Relaxed structures from a DFT study of interstitial Mo in B4C (Cm)

They can include metastable forms and reference structures, such as a clean host or a free molecule. Learned potentials proposed many of the starting structures, and made any amorphous part.

A periodic cell (B96C24Mo, charge +4, net moment 2 μB), relaxed in r2SCAN with forces of up to 0.91 eV/Å left:
121
Lattice="-4.8622 0 8.8409 -8.7521 -5.594 -0.0004 8.7521 -5.594 0.0004" pbc="T T T"
B 0.864 -9.739 0.514
B -3.517 -6.963 0.508
B 0.868 -7.049 0.511
B 5.148 -6.916 0.5
B -3.598 -4.268 0.497
B 0.914 -4.195 0.502
B 5.238 -4.225 0.508
B 0.909 -1.406 0.509
B -2.01 -9.288 1.329
B -2.009 -7.499 1.325
B -6.33 -6.459 1.317
B 2.359 -6.524 1.331
B -6.392 -4.671 1.331
B 2.423 -4.735 1.315
B -2.164 -3.736 1.255
B -2.164 -1.85 1.256
B -0.582 -10.246 1.428
B -4.946 -7.483 1.423
B 3.754 -7.495 1.433
B -0.581 -6.538 1.426
B -0.565 -4.798 1.397
B -4.998 -3.694 1.433
B 3.806 -3.706 1.426
B -0.582 -0.794 1.399
Mo -0.546 -2.787 2.216
B 0.94 -9.744 2.272
B -7.651 -6.973 2.306
B -3.435 -6.971 2.255
B 0.939 -7.045 2.269
B 5.241 -6.949 2.277
B -3.507 -4.239 2.273
B 1.086 -4.229 2.299
B 5.318 -4.217 2.256
B -2.554 -8.391 2.776
B 1.844 -5.645 2.804
B -6.907 -5.548 2.805
B -2.631 -2.796 2.84
B -4.337 -8.391 2.897
B -8.73 -5.571 2.929
B 0.024 -5.628 2.924
B -4.411 -2.798 2.922
C 1.067 -8.394 3.098
C -3.31 -5.601 3.077
C 5.442 -5.587 3.082
C 1.213 -2.81 3.179
B -0.276 -8.393 3.589
B -4.643 -5.596 3.575
B 4.107 -5.588 3.577
C -1.621 -8.39 4.071
C -5.977 -5.578 4.093
C 2.771 -5.606 4.092
C -1.515 -2.795 4.128
B -6.667 -8.389 4.435
C -5.003 -8.387 4.41
B 1.932 -8.392 4.42
C -9.473 -5.576 4.388
B -2.458 -5.604 4.402
C -0.722 -5.614 4.382
B 6.293 -5.586 4.406
C -5.095 -2.796 4.412
B 0.124 -2.844 4.469
B -1.578 -9.745 4.932
B -1.574 -7.037 4.929
B -5.907 -6.921 4.949
B 2.844 -4.264 4.948
B -1.605 -4.178 4.94
B -1.595 -1.412 4.941
B 2.808 -6.961 4.953
B -5.942 -4.225 4.953
B -8.848 -6.489 5.72
B -0.054 -6.502 5.746
B -8.809 -4.685 5.749
B -0.102 -4.695 5.704
B -3.015 -10.28 5.847
B -4.427 -9.3 5.77
B -7.389 -7.488 5.814
B -4.424 -7.485 5.772
B 1.36 -7.479 5.841
B -3.011 -6.5 5.848
B -7.393 -3.705 5.844
B -4.442 -3.698 5.779
B 1.368 -3.685 5.815
B -4.441 -1.898 5.777
B -3.033 -4.689 5.85
B -3.031 -0.904 5.852
B -1.494 -9.764 6.677
B -5.873 -6.957 6.7
B -1.485 -7.014 6.673
B 2.869 -6.969 6.698
B -5.883 -4.216 6.697
B -1.52 -4.171 6.69
B 2.878 -4.232 6.699
B -1.518 -1.42 6.689
B -5.024 -8.392 7.217
B -9.374 -5.601 7.195
B -0.617 -5.58 7.19
B -5.013 -2.796 7.226
B -6.816 -8.39 7.32
B -11.165 -5.589 7.308
B -2.41 -5.599 7.305
B -6.821 -2.795 7.304
C -1.395 -8.387 7.492
C -5.752 -5.591 7.519
C 3.001 -5.595 7.519
C -1.382 -2.796 7.502
B -2.742 -8.392 7.956
B -7.102 -5.595 7.982
B 1.653 -5.593 7.985
B -2.723 -2.794 7.996
C -4.071 -8.394 8.492
C -8.444 -5.609 8.483
C 0.309 -5.577 8.484
C -4.066 -2.798 8.532
C -7.612 -2.795 8.748
B -4.854 -11.166 8.811
C -7.528 -8.391 8.798
B -0.549 -8.39 8.811
C -11.872 -5.579 8.8
B -4.851 -5.621 8.809
C -3.116 -5.613 8.796
B -0.508 -2.798 8.826

A periodic cell (B96C24Mo, charge +2), relaxed in r2SCAN with forces of up to 0.36 eV/Å left:
121
Lattice="-4.8622 0 8.8409 -8.7521 -5.594 -0.0004 8.7521 -5.594 0.0004" pbc="T T T"
B 8.704 -5.619 0.013
B 4.387 -2.804 0.004
B 0.841 -9.781 0.537
B 0.912 -7.059 0.464
B -3.495 -6.963 0.533
B -3.508 -4.25 0.523
B 5.248 -4.252 0.544
B 0.867 -4.182 0.496
B 0.867 -1.454 0.528
B 5.248 -6.983 0.555
B -1.986 -7.522 1.341
B -0.551 -6.56 1.329
B -6.36 -6.506 1.347
B 2.417 -6.514 1.291
B 2.402 -4.719 1.321
B -2.006 -3.739 1.349
B -2.017 -1.948 1.346
B -2.003 -9.317 1.365
B -4.939 -7.492 1.436
B 3.808 -7.505 1.424
B -6.386 -4.717 1.355
B -0.571 -4.739 1.384
B -4.962 -3.723 1.426
B 3.806 -3.709 1.433
B -0.595 -10.308 1.468
B -0.586 -0.953 1.489
B 1.011 -7.078 2.193
B 0.97 -4.205 2.224
B 0.941 -9.779 2.282
B -3.421 -6.976 2.281
B 5.301 -6.975 2.282
B -3.456 -4.235 2.269
B 5.31 -4.23 2.283
B 0.965 -1.442 2.293
B 1.855 -5.64 2.745
B -2.559 -8.411 2.801
B 0.028 -5.783 2.759
B -6.931 -5.601 2.814
B -2.613 -2.792 2.77
B -4.353 -8.395 2.903
B -4.391 -2.809 2.903
B -8.735 -5.575 2.964
C 1.056 -8.401 3.084
C -3.3 -5.596 3.095
C 5.446 -5.605 3.109
C 1.037 -2.861 3.094
B -0.429 -2.294 3.109
B -0.292 -8.412 3.573
B -4.638 -5.592 3.586
B 4.101 -5.601 3.579
C -1.634 -2.593 4.013
C -1.627 -8.47 4.1
C -0.721 -6.033 4.144
C -5.982 -5.589 4.09
C 2.757 -5.592 4.079
B -2.344 -5.522 4.349
B -2.463 -11.165 4.445
B -6.812 -8.379 4.427
C -5.069 -8.393 4.389
B 1.924 -8.387 4.416
C -9.451 -5.563 4.445
Mo -0.159 -4.197 4.419
C -5.098 -2.793 4.397
B -1.568 -7.106 4.891
B 2.81 -6.955 4.945
B -5.931 -6.941 4.949
B -5.964 -4.227 4.95
B -1.577 -9.772 4.971
B 2.871 -4.226 4.952
B -2.009 -3.847 4.968
B -1.567 -1.346 4.971
B 0.017 -6.419 5.701
B -4.384 -9.265 5.757
B -4.4 -7.472 5.756
B 1.37 -7.473 5.849
B -8.804 -6.482 5.803
B -2.971 -6.486 5.842
B -8.809 -4.685 5.794
B -4.487 -3.69 5.781
B -4.44 -1.888 5.771
B -3.002 -10.268 5.871
B -7.356 -7.448 5.884
B -3.079 -4.659 5.862
B -7.404 -3.689 5.861
B -3.019 -0.891 5.879
B 1.504 -3.645 5.975
B 0.243 -4.714 6.265
B -1.397 -4.101 6.633
B -5.763 -9.807 6.702
B -1.492 -9.755 6.715
B -10.25 -6.995 6.72
B -1.476 -6.992 6.675
B 2.878 -6.954 6.698
B -5.826 -6.939 6.693
B -5.898 -4.202 6.696
B -4.94 -8.374 7.211
B -9.372 -5.585 7.241
B -5.006 -2.786 7.219
B -11.177 -5.589 7.35
B -2.408 -5.599 7.29
B -0.623 -5.61 7.323
B -6.797 -2.786 7.33
B -6.72 -8.339 7.366
C -1.328 -8.361 7.507
C -5.733 -5.575 7.497
C 2.984 -5.576 7.529
C -1.357 -2.779 7.529
B 1.581 -5.54 7.891
B -2.669 -8.419 7.979
B -7.073 -5.593 7.99
B -2.701 -2.792 8.007
C -4.005 -8.437 8.495
C -8.407 -5.606 8.512
C -4.047 -2.805 8.507
C 0.32 -5.647 8.597
C -7.492 -8.404 8.827
C -11.914 -5.62 8.834
B -4.847 -5.612 8.788
C -3.119 -5.607 8.772
B -9.229 -2.808 8.837
C -7.503 -2.807 8.821

A periodic cell (B96C24Mo), relaxed in r2SCAN with forces of up to 0.47 eV/Å left:
121
Lattice="-4.8622 0 8.8409 -8.7521 -5.594 -0.0004 8.7521 -5.594 0.0004" pbc="T T T"
B -4.373 -8.386 0.006
B 0.008 -5.598 0.008
B 0.875 -9.748 0.514
B -3.502 -6.95 0.527
B 0.879 -7.031 0.526
B 5.284 -6.937 0.46
B -3.516 -4.228 0.487
B 0.879 -4.153 0.531
B 5.262 -4.225 0.522
B 0.889 -1.419 0.535
B -1.992 -9.288 1.343
B -1.991 -7.488 1.344
B 3.806 -7.422 1.302
B 2.379 -6.476 1.331
B -6.371 -4.688 1.324
B 2.386 -4.684 1.347
B -4.965 -3.684 1.35
B -1.996 -3.687 1.295
B -1.983 -1.875 1.298
B -0.571 -10.276 1.415
B -4.942 -7.474 1.437
B -6.359 -6.483 1.351
B -0.564 -6.497 1.437
B -0.57 -4.68 1.424
B 3.812 -3.698 1.432
B -0.564 -0.896 1.414
B 5.325 -6.922 2.185
B -3.433 -4.238 2.195
B 0.941 -9.763 2.261
B -3.425 -6.96 2.276
B 0.953 -7.014 2.271
B 0.945 -4.165 2.275
B 5.319 -4.207 2.271
B 0.948 -1.411 2.269
B -2.519 -2.741 2.697
B -4.554 -2.618 2.713
B -2.558 -8.386 2.787
B -6.934 -5.588 2.794
B 1.825 -5.584 2.79
B -4.353 -8.375 2.902
B -8.73 -5.592 2.883
B 0.031 -5.598 2.904
C 1.029 -8.387 3.082
C -3.315 -5.601 3.092
C 5.431 -5.593 3.077
C 1.087 -2.784 3.098
B -0.304 -8.413 3.558
B 4.088 -5.582 3.573
B -0.257 -2.839 3.555
B -4.644 -5.346 3.744
C -1.624 -8.414 4.088
C -6.041 -5.618 4.089
C 2.752 -5.543 4.088
C -1.586 -2.797 4.071
C -5.252 -2.541 4.13
B -6.799 -8.38 4.425
C -5.066 -8.378 4.396
B 1.897 -8.38 4.408
B -2.402 -5.667 4.435
C -9.448 -5.604 4.376
C -0.677 -5.618 4.407
Mo -3.609 -3.683 4.396
B -2.445 -0.018 4.401
B -1.563 -9.778 4.932
B -5.935 -6.945 4.943
B 2.759 -6.908 4.925
B 2.826 -4.206 4.943
B -1.533 -1.426 4.933
B -1.524 -7.074 4.957
B -5.89 -4.263 4.951
B -1.478 -4.199 4.998
B -8.792 -4.713 5.744
B -3.004 -10.295 5.841
B -4.418 -9.293 5.761
B -4.415 -7.501 5.765
B 1.378 -7.483 5.848
B -8.79 -6.507 5.763
B -0.023 -6.521 5.784
B 0.002 -4.719 5.785
B -7.361 -3.713 5.835
B -4.43 -1.954 5.754
B -3.007 -0.928 5.844
B -7.368 -7.491 5.861
B -2.951 -6.584 5.885
B 1.397 -3.705 5.86
B -2.928 -4.83 6.058
B -4.419 -3.859 6.157
B -1.446 -7.062 6.695
B -5.857 -6.979 6.696
B -10.232 -4.197 6.669
B -1.404 -4.216 6.747
B 2.909 -4.221 6.689
B -5.819 -1.378 6.664
B -1.484 -1.443 6.683
B -5.936 -4.234 6.78
B -4.976 -8.393 7.212
B -9.368 -5.61 7.196
B -0.545 -5.62 7.22
B -6.774 -8.4 7.329
B -11.161 -5.606 7.313
B -6.802 -2.789 7.329
B -5.051 -2.8 7.306
B -2.345 -5.647 7.39
C -1.337 -8.427 7.483
C 3.062 -5.604 7.491
C -1.356 -2.815 7.524
C -5.753 -5.638 7.563
B -2.68 -8.406 7.975
B -7.093 -5.616 8.017
B 1.721 -5.591 7.959
B -2.7 -2.792 8.013
C -4.017 -8.385 8.496
C -8.438 -5.595 8.492
C 0.396 -5.573 8.486
C -4.037 -2.779 8.534
C -7.501 -8.39 8.815
B -0.473 -8.392 8.781
B -13.604 -5.591 8.827
C -11.877 -5.592 8.809
C -3.12 -5.594 8.832
C -7.518 -2.773 8.776

A periodic cell (B96C24Mo, charge -2), relaxed in r2SCAN with forces of up to 0.60 eV/Å left:
121
Lattice="-4.8622 0 8.8409 -8.7521 -5.594 -0.0004 8.7521 -5.594 0.0004" pbc="T T T"
B -8.725 -5.58 0.001
B 0.024 -5.607 0.013
B 5.308 -6.939 0.433
B 0.888 -9.741 0.532
B -3.541 -6.972 0.519
B 0.898 -7.033 0.531
B -3.502 -4.236 0.472
B 5.217 -4.221 0.524
B 0.871 -4.147 0.548
B 0.904 -1.415 0.556
B -2.025 -7.5 1.348
B 3.835 -7.429 1.29
B 2.4 -6.474 1.343
B -1.967 -3.697 1.281
B -1.945 -1.89 1.258
B -0.579 -10.26 1.424
B -2.035 -9.3 1.355
B -4.976 -7.485 1.444
B -6.365 -6.478 1.366
B -0.565 -6.52 1.434
B -6.359 -4.683 1.356
B -0.559 -4.707 1.422
B 2.381 -4.689 1.361
B -4.937 -3.675 1.361
B 3.781 -3.707 1.444
B -0.552 -0.885 1.411
B 5.41 -6.903 2.135
B -3.37 -4.271 2.15
B 0.944 -9.755 2.282
B -3.482 -6.971 2.282
B 0.963 -7.018 2.279
B 0.94 -4.175 2.28
B 5.265 -4.25 2.306
B 0.934 -1.408 2.279
B -2.521 -2.759 2.687
B -4.393 -2.588 2.686
B -2.581 -8.403 2.788
B -6.959 -5.603 2.811
B 1.831 -5.58 2.809
B -4.375 -8.397 2.913
B -8.746 -5.584 2.885
B 0.036 -5.61 2.892
C 1.102 -8.383 3.117
C -3.36 -5.59 3.073
C 5.353 -5.64 3.094
C 1.069 -2.794 3.107
B -0.242 -8.381 3.591
B -0.268 -2.787 3.59
B 4.004 -6.118 3.677
B -4.753 -5.334 3.787
C -1.6 -8.399 4.064
C -6.123 -5.72 4.118
C 2.71 -5.5 4.123
C -1.605 -2.765 4.072
C -5.019 -2.115 4.117
B -2.373 -5.658 4.342
C -5.076 -8.386 4.41
C -9.459 -5.592 4.371
C -0.675 -5.611 4.372
B 6.276 -5.603 4.39
Mo -3.706 -3.761 4.353
B -6.656 -2.771 4.37
B 1.932 -2.807 4.442
B -1.548 -9.768 4.917
B -1.564 -7.051 4.942
B -5.876 -4.375 4.939
B 2.837 -4.196 4.934
B -1.548 -1.403 4.937
B -5.968 -6.997 4.958
B 2.675 -6.81 4.975
B -1.538 -4.169 4.966
B -8.76 -4.714 5.723
B 0.006 -4.735 5.75
B -4.353 -1.929 5.746
B -2.991 -10.269 5.842
B -4.414 -9.276 5.764
B -4.43 -7.48 5.773
B -8.799 -6.516 5.766
B -0.021 -6.528 5.754
B -7.262 -3.745 5.791
B -7.385 -7.513 5.88
B 1.383 -7.51 5.861
B -2.977 -6.512 5.877
B 1.398 -3.722 5.865
B -2.991 -0.876 5.874
B -2.914 -4.695 6.145
B -4.214 -3.665 6.315
B -5.872 -6.98 6.711
B -1.45 -7.047 6.679
B 2.915 -6.962 6.697
B -10.208 -4.19 6.658
B -1.339 -4.194 6.706
B 2.914 -4.215 6.694
B -1.495 -1.452 6.691
B -5.844 -4.22 6.763
B -4.982 -8.387 7.222
B -9.351 -5.612 7.187
B -0.539 -5.625 7.194
B -6.794 -8.405 7.343
B -11.14 -5.595 7.321
B -6.804 -2.789 7.302
B -2.317 -5.656 7.379
B -5.061 -2.765 7.398
C -1.326 -8.419 7.467
C 3.071 -5.587 7.512
C -1.484 -2.838 7.503
C -5.731 -5.623 7.563
B -3.012 -3.064 7.656
B -2.67 -8.401 7.953
B -7.073 -5.6 8.012
B 1.724 -5.575 7.955
C -4.001 -8.385 8.496
C -8.425 -5.607 8.482
C 0.393 -5.567 8.47
C -4.085 -2.751 8.633
C -7.503 -2.781 8.749
C -7.556 -8.396 8.815
B -0.466 -8.393 8.771
C -11.861 -5.587 8.824
C -3.097 -5.592 8.837
B -0.608 -2.798 8.837

A periodic cell (B96C24Mo, charge -4), relaxed in r2SCAN with forces of up to 0.75 eV/Å left:
121
Lattice="-4.8622 0 8.8409 -8.7521 -5.594 -0.0004 8.7521 -5.594 0.0004" pbc="T T T"
B 5.307 -6.948 0.431
B 0.88 -9.746 0.531
B -3.507 -6.956 0.515
B 0.899 -7.026 0.532
B -3.518 -4.235 0.484
B 5.242 -4.219 0.522
B 0.873 -4.134 0.537
B 0.893 -1.426 0.549
B 3.833 -7.425 1.294
B 2.396 -6.472 1.346
B -1.976 -3.701 1.288
B -1.953 -1.895 1.26
B -0.578 -10.263 1.421
B -2.013 -9.289 1.357
B -4.958 -7.481 1.435
B -2.006 -7.488 1.356
B -6.37 -6.486 1.357
B -0.559 -6.516 1.429
B -6.371 -4.689 1.356
B -0.56 -4.705 1.413
B 2.386 -4.686 1.358
B -4.951 -3.671 1.37
B 3.8 -3.703 1.44
B -0.56 -0.888 1.406
B 5.415 -6.902 2.137
B -3.387 -4.265 2.167
B 0.932 -9.753 2.277
B -3.47 -6.964 2.289
B 0.961 -7.031 2.283
B 0.94 -4.181 2.273
B 5.296 -4.237 2.3
B 0.923 -1.412 2.269
B -2.531 -2.764 2.694
B -4.419 -2.568 2.704
B -2.531 -8.394 2.797
B -6.971 -5.618 2.795
B 1.838 -5.582 2.811
B -4.353 -8.395 2.91
B -8.753 -5.582 2.879
B 0.034 -5.616 2.886
C 1.098 -8.397 3.09
C -3.389 -5.586 3.089
C 5.373 -5.618 3.079
C 1.06 -2.799 3.104
B -0.279 -2.793 3.581
B 4.052 -6.107 3.705
B -4.788 -5.317 3.827
B -0.106 -8.382 3.919
C -1.576 -8.402 4.095
C -6.163 -5.734 4.1
C 2.719 -5.517 4.128
C -1.609 -2.77 4.08
C -4.941 -2.038 4.119
B -6.624 -2.823 4.321
C -5.077 -8.393 4.405
B -2.398 -5.662 4.357
C -9.47 -5.598 4.376
C -0.699 -5.608 4.367
B 6.277 -5.6 4.391
Mo -3.711 -3.764 4.361
B 1.927 -2.816 4.441
B -1.567 -9.766 4.93
B -5.986 -6.998 4.945
B -5.966 -4.354 4.905
B 2.831 -4.209 4.93
B -1.553 -1.406 4.945
B -1.602 -7.065 4.955
B 2.614 -6.856 4.98
B -1.539 -4.179 4.977
B -0.047 -6.548 5.726
B -8.78 -4.73 5.738
B -4.339 -1.913 5.741
B -2.996 -10.273 5.844
B -4.42 -9.281 5.761
B 1.309 -7.588 5.766
B -4.441 -7.481 5.764
B -8.812 -6.526 5.779
B 0.01 -4.752 5.751
B -7.344 -3.768 5.835
B -7.391 -7.522 5.882
B -2.993 -6.506 5.881
B 1.398 -3.729 5.866
B -2.999 -0.87 5.884
B -2.906 -4.691 6.142
B -4.056 -3.537 6.387
B -5.874 -6.981 6.701
B -1.472 -7.047 6.684
B -10.222 -4.197 6.668
B -5.771 -4.238 6.672
B -1.323 -4.193 6.711
B 2.912 -4.218 6.692
B -1.495 -1.458 6.703
B -5.805 -1.376 6.653
B -4.984 -8.387 7.214
B -9.366 -5.621 7.205
B -0.537 -5.633 7.188
B -6.788 -8.402 7.341
B -11.146 -5.602 7.328
B -6.838 -2.851 7.291
B -2.324 -5.65 7.38
B -5.136 -2.769 7.4
C -1.332 -8.422 7.475
C -5.708 -5.621 7.522
C 3.073 -5.594 7.5
C -1.436 -2.838 7.52
B -2.972 -3.008 7.619
B 1.726 -5.616 7.932
B -7.079 -5.44 7.883
B -2.673 -8.396 7.966
C -4.007 -8.384 8.494
C -8.402 -5.595 8.476
C 0.401 -5.576 8.464
C -4.086 -2.747 8.611
C -7.534 -8.385 8.818
B -0.478 -8.393 8.783
B -13.595 -5.584 8.837
C -11.869 -5.596 8.823
B -4.848 -5.602 8.839
C -3.099 -5.584 8.835
C -7.506 -2.796 8.753
B -0.566 -2.791 8.837

A periodic cell (B96C24Mo, charge +6), relaxed in r2SCAN with forces of up to 0.67 eV/Å left:
121
Lattice="-4.8622 0 8.8409 -8.7521 -5.594 -0.0004 8.7521 -5.594 0.0004" pbc="T T T"
B 0.864 -9.756 0.505
B -3.499 -6.965 0.499
B 0.865 -7.028 0.504
B 5.165 -6.911 0.458
B -3.582 -4.279 0.462
B 0.927 -4.155 0.478
B 5.257 -4.225 0.499
B 0.929 -1.443 0.478
B -1.992 -9.297 1.327
B -1.991 -7.494 1.322
B -6.323 -6.487 1.304
B 2.359 -6.489 1.317
B -6.392 -4.702 1.313
B 2.427 -4.703 1.308
B -2.147 -3.708 1.261
B -2.148 -1.897 1.253
B -0.576 -10.272 1.426
B -4.929 -7.489 1.416
B 3.749 -7.477 1.396
B -0.579 -6.513 1.423
B -0.534 -4.725 1.411
B -5.002 -3.711 1.397
B 3.823 -3.701 1.418
B -0.536 -0.869 1.418
B -3.421 -6.974 2.247
B 5.227 -6.924 2.237
B -3.523 -4.264 2.237
B 5.333 -4.218 2.247
B 0.948 -9.749 2.258
B -7.689 -7 2.291
B 0.943 -7.034 2.259
B 1.047 -4.194 2.29
Mo -0.636 -2.795 2.489
B -2.534 -8.392 2.771
B -6.908 -5.567 2.801
B 1.841 -5.623 2.8
B -2.746 -2.799 2.777
B -4.311 -8.393 2.886
B -8.725 -5.559 2.921
B 0.027 -5.632 2.919
B -4.461 -2.8 2.89
C 1.068 -8.393 3.077
C -3.305 -5.598 3.064
C 5.448 -5.595 3.069
C 1.222 -2.797 3.203
B -0.271 -8.39 3.578
B -4.641 -5.601 3.558
B 4.11 -5.585 3.559
C -1.609 -8.39 4.071
C -5.975 -5.586 4.08
C 2.775 -5.6 4.077
C -1.734 -2.797 4.105
B -6.589 -8.393 4.413
C -4.957 -8.384 4.408
B 1.926 -8.392 4.404
C -9.472 -5.585 4.363
B -2.455 -5.607 4.388
C -0.722 -5.598 4.361
B 6.298 -5.584 4.391
C -5.107 -2.797 4.386
B 0.371 -2.787 4.767
B -1.569 -9.751 4.917
B -1.563 -7.029 4.915
B 2.806 -6.962 4.932
B -5.852 -6.91 4.95
B 2.897 -4.28 4.947
B -5.943 -4.227 4.934
B -1.629 -4.164 4.916
B -1.618 -1.431 4.919
B -8.857 -6.556 5.668
B -0.039 -6.478 5.722
B -8.792 -4.712 5.716
B -0.109 -4.637 5.665
B -4.443 -1.9 5.749
B -2.992 -10.292 5.84
B -4.385 -9.302 5.767
B -7.303 -7.486 5.842
B -4.381 -7.485 5.772
B 1.363 -7.473 5.824
B -2.989 -6.492 5.842
B -3.037 -4.684 5.842
B -7.391 -3.712 5.829
B -4.444 -3.697 5.753
B 1.446 -3.696 5.839
B -3.035 -0.909 5.846
B -1.466 -9.78 6.66
B -1.462 -7.003 6.658
B 2.876 -6.972 6.678
B -5.82 -6.949 6.708
B -5.877 -4.212 6.68
B -1.519 -4.155 6.68
B 2.929 -4.241 6.705
B -1.518 -1.438 6.682
B -4.975 -8.393 7.22
B -9.357 -5.632 7.177
B -0.604 -5.552 7.175
B -5.004 -2.795 7.2
B -6.758 -8.393 7.346
B -11.155 -5.6 7.3
B -2.404 -5.588 7.299
B -6.807 -2.795 7.291
C -1.371 -8.39 7.458
C -5.733 -5.578 7.51
C 3.021 -5.609 7.51
C -1.347 -2.798 7.492
B -2.697 -2.799 7.944
B -2.714 -8.386 7.953
B -7.086 -5.592 7.962
B 1.669 -5.597 7.962
C -4.041 -8.392 8.508
C -8.428 -5.622 8.461
C 0.327 -5.566 8.462
C -4.034 -2.798 8.481
C -7.597 -2.795 8.74
C -7.502 -8.391 8.799
B -0.544 -8.394 8.786
C -11.868 -5.598 8.791
B -4.844 -5.587 8.801
C -3.113 -5.59 8.791
B -0.485 -2.799 8.818
B -4.843 -0.009 8.801

A periodic cell (B96C24Mo, charge -3, net moment 1 μB), relaxed in r2SCAN with forces of up to 0.63 eV/Å left:
121
Lattice="-4.8622 0 8.8409 -8.7521 -5.594 -0.0004 8.7521 -5.594 0.0004" pbc="T T T"
B 0.022 -5.605 0.006
B 5.308 -6.945 0.434
B 0.884 -9.743 0.531
B -3.526 -6.967 0.515
B 0.899 -7.031 0.532
B -3.508 -4.236 0.479
B 5.226 -4.223 0.521
B 0.872 -4.141 0.544
B 0.903 -1.419 0.55
B -2.018 -7.498 1.349
B 3.836 -7.428 1.291
B 2.401 -6.473 1.344
B -1.972 -3.701 1.287
B -1.948 -1.894 1.265
B -0.579 -10.262 1.422
B -2.029 -9.299 1.354
B -4.968 -7.484 1.437
B -6.365 -6.481 1.36
B -0.562 -6.519 1.43
B -6.363 -4.686 1.354
B -0.56 -4.708 1.418
B 2.383 -4.688 1.359
B -4.945 -3.672 1.363
B 3.788 -3.706 1.439
B -0.554 -0.888 1.407
B 5.411 -6.906 2.137
B -3.386 -4.265 2.163
B 0.941 -9.757 2.279
B -3.477 -6.968 2.281
B 0.965 -7.022 2.279
B 0.94 -4.178 2.277
B 5.274 -4.248 2.3
B 0.931 -1.41 2.272
B -2.525 -2.764 2.693
B -4.407 -2.589 2.694
B -2.57 -8.402 2.787
B -6.961 -5.61 2.802
B 1.837 -5.58 2.811
B -4.37 -8.397 2.908
B -8.747 -5.586 2.881
B 0.036 -5.613 2.89
C 1.102 -8.39 3.108
C -3.379 -5.592 3.081
C 5.361 -5.632 3.087
C 1.066 -2.795 3.105
B -0.272 -2.789 3.587
B -0.214 -8.38 3.674
B 4.025 -6.117 3.693
B -4.764 -5.327 3.812
C -1.601 -8.401 4.071
C -6.14 -5.724 4.111
C 2.715 -5.506 4.128
C -1.605 -2.768 4.077
C -4.989 -2.077 4.11
B -2.385 -5.662 4.35
C -5.076 -8.387 4.406
C -9.459 -5.593 4.372
C -0.684 -5.615 4.37
B 6.277 -5.603 4.39
Mo -3.7 -3.762 4.38
B -6.643 -2.79 4.359
B 1.93 -2.811 4.442
B -1.551 -9.77 4.922
B -1.575 -7.054 4.946
B -5.92 -4.363 4.922
B 2.837 -4.199 4.932
B -1.55 -1.404 4.941
B -5.976 -6.995 4.952
B 2.643 -6.824 4.984
B -1.538 -4.176 4.971
B -0.03 -6.541 5.746
B -8.764 -4.717 5.733
B -4.351 -1.918 5.749
B -2.991 -10.268 5.842
B -4.414 -9.275 5.762
B -4.434 -7.478 5.768
B 1.356 -7.54 5.835
B -8.803 -6.518 5.77
B 0.008 -4.744 5.751
B -7.293 -3.748 5.819
B -7.387 -7.516 5.881
B -2.982 -6.507 5.877
B 1.4 -3.726 5.866
B -2.995 -0.871 5.879
B -2.911 -4.687 6.147
B -4.146 -3.601 6.352
B -5.872 -6.98 6.706
B -1.461 -7.048 6.682
B 2.92 -6.963 6.678
B -10.212 -4.191 6.662
B -5.821 -4.226 6.725
B -1.33 -4.194 6.708
B 2.916 -4.215 6.693
B -1.494 -1.453 6.695
B -4.981 -8.385 7.218
B -9.357 -5.614 7.194
B -0.539 -5.629 7.192
B -6.79 -8.404 7.342
B -11.142 -5.596 7.323
B -6.814 -2.812 7.307
B -2.32 -5.653 7.38
B -5.099 -2.763 7.406
C -1.327 -8.42 7.471
C -5.719 -5.623 7.545
C 3.072 -5.587 7.507
C -1.462 -2.837 7.509
B -2.993 -3.047 7.634
B 1.723 -5.598 7.938
B -2.669 -8.397 7.961
B -7.072 -5.533 7.959
C -4.003 -8.384 8.496
C -8.414 -5.604 8.48
C 0.396 -5.574 8.468
C -4.081 -2.75 8.622
C -7.547 -8.394 8.815
B -0.47 -8.394 8.777
B -13.591 -5.582 8.838
C -11.864 -5.59 8.824
C -3.097 -5.589 8.836
C -7.502 -2.789 8.755
B -0.59 -2.796 8.835
